Computed values

Q: What does B2GP-PLYP-D3(BJ)//ωB97X-D3(BJ) give for the gas-phase DEA pathway from V(NH2)2 to the fragment anion NH2⁻ and its neutral counterpart V(NH2) (remark: not checked against measurements)?
A: The reaction threshold energy from thermochemistry at 0 K is 3.12 eV.

Q: What does ωB97M-V//ωB97X-D3(BJ) give for the electron-induced heterolytic cleavage BCl(NH2) → B(NH2)⁺ + Cl⁻ in the gas phase (remark: not checked against measurements)?
A: The reaction threshold energy from thermochemistry at 0 K is 9.07 eV.